Zr₅C₂N₃ (R3̄m), under biaxial strain of +1.2% in the (0001) plane / SevenNet-l3i5 (machine-learned potential) / strain energy 4.754 meV/atom / mean in-plane stress σ∥ (positive = tensile) 4.946 GPa
MgO (Fm-3m), +1.5% biaxial strain in the (111) plane / DFT-PBEsol / strain energy 4.717 meV/atom / mean in-plane stress σ∥ (positive = tensile) 5.589 GPa
HfTiO₄ (C2/m), +2.25% shear deformation between [010] and [001] / PET-MAD-S 1.6 (machine-learned potential) / strain energy 0.818 meV/atom / shear stress τ 0.944 GPa
YScIn₂N₄ (R3̄m), under uniaxial strain of -4.5% in the [112̄0] direction, other dimensions fixed / MACE-MPA-0 (machine-learned potential) / strain energy 27.15 meV/atom / uniaxial stress (tension positive) -15.85 GPa
HfTi3AlN3 (P-3m1), -1% uniaxial strain along [0001] / DFT-PBE / strain energy 1.193 meV/atom / uniaxial stress (tension positive) -3.097 GPa
CaZn₂Cu₃ (Cmmm), under uniaxial strain of +3% in the [100] direction, other dimensions fixed / DFT-PBEsol (remark: doubtful) / strain energy 4.653 meV/atom
CrVO3 (R32), -2% biaxial strain in the (0001) plane / MACE-MPA-0 (machine-learned potential) / strain energy 8.668 meV/atom / mean in-plane stress σ∥ (positive = tensile) -6.735 GPa
4H-SiC, -4.5% (0001) biaxial strain, out-of-plane dimension fixed / Vashishta (force field) / strain energy 84.94 meV/atom / mean in-plane stress σ∥ (positive = tensile) -34.13 GPa
Ge₂SSe (Pmc2₁), under biaxial strain of +1.5% in the (001) plane / DFT (LDA) / strain energy 3.287 meV/atom / mean in-plane stress σ∥ (positive = tensile) 1.609 GPa
BaSrTi₂O₆ (I4mm), +1.8% shear deformation between [100] and [001] / rigid-ion Morse (force field) (remark: doubtful) / strain energy 1.618 meV/atom / shear stress τ 2.310 GPa
Ni₄GeSi₃ (R3), +1% (0001) biaxial strain, out-of-plane dimension fixed / MACE-MPA-0 (machine-learned potential) / strain energy 2.737 meV/atom / mean in-plane stress σ∥ (positive = tensile) 3.642 GPa
A7 Sb, under biaxial strain of +2% in the (0001) plane / PBE+D3(BJ) / strain energy 7.572 meV/atom / mean in-plane stress σ∥ (positive = tensile) 1.935 GPa
hexagonal GeSb₄Te₇, +2% (0001) biaxial strain, out-of-plane dimension fixed / rev-vdW-DF2 / strain energy 7.447 meV/atom / mean in-plane stress σ∥ (positive = tensile) 1.795 GPa
HfSnS₂Se₂ (P3m1), ε_[112̄0] = -2.25%, uniaxial / SevenNet-l3i5+D3(BJ) (machine-learned potential) / strain energy 3.589 meV/atom / uniaxial stress (tension positive) -2.166 GPa
MoW3S8 (R3m), -2.25% biaxial strain in the (0001) plane, other dimensions held / SevenNet-l3i5+D3(BJ) (machine-learned potential) / strain energy 17.04 meV/atom / mean in-plane stress σ∥ (positive = tensile) -7.436 GPa
vacancy-ordered double perovskite Rb₂SnBr₆, under biaxial strain of +3% in the (110) plane / DFT-PBEsol / strain energy 3.984 meV/atom / mean in-plane stress σ∥ (positive = tensile) 0.627 GPa
zinc-blende GaSb, ε_[111] = +3%, uniaxial / DFT-r2SCAN / strain energy 7.875 meV/atom / uniaxial stress (tension positive) 2.974 GPa
W₃S₄Se₂, 2D sheet, strained +1.2% along both in-plane axes / GFN1-xTB (tight binding) / strain energy 3.534 meV/atom / average in-plane stress σ2D (+ tensile, − compressive) 1.527 N/m
wurtzite BAs (P6₃mc), under biaxial strain of +2% in the (0001) plane / GFN1-xTB (tight binding) / strain energy 12.88 meV/atom / mean in-plane stress σ∥ (positive = tensile) 7.535 GPa
rutile TiO2 (P42/mnm), +1% biaxial strain in the (001) plane / DFT-PBEsol / strain energy 2.070 meV/atom / mean in-plane stress σ∥ (positive = tensile) 3.538 GPa
HfTi₇Si₈ (Pm), ε_[100] = -0.8%, uniaxial / PET-MAD-S 1.6 (machine-learned potential) / strain energy 0.826 meV/atom / uniaxial stress (tension positive) -2.188 GPa
MgZnSi2N4 (P21), -1.5% uniaxial strain along [001] / DFT-PBE / strain energy 1.956 meV/atom / uniaxial stress (tension positive) -3.844 GPa
TaW (Cmmm), ε_[100] = +1.5%, uniaxial / EAM (force field) / strain energy 2.612 meV/atom / uniaxial stress (tension positive) 3.308 GPa
CrTaSe₄, 2D sheet, ε = +1.6% along the shortest lattice translation, zero transverse strain / MACE-MPA-0 (machine-learned potential) / strain energy 1.667 meV/atom / uniaxial stress as force per unit width (positive for tension) 0.915 N/m